DFT results

1. Cu (No. 225), hafnium atoms randomly occupying copper lattice sites, 12.0 defects per 100 lattice sites: r²SCAN on PBEsol geometries approx. Cu share of PDOS(E_F) 71 %, approx. Hf share of PDOS(E_F) 29 %